First-principles data

rSCAN predicts that SrMg2As2 in P-3m1 has a calculated direct gap Eg,dir of 2.141 eV.

DFT (r2SCAN) gives a (100) film of TaSiP (roughly 8 angstroms thick, using the ordered phase's crystallographic axes, outermost tantalum atoms replaced by vanadium) a calculated band-gap energy of 0.0 eV.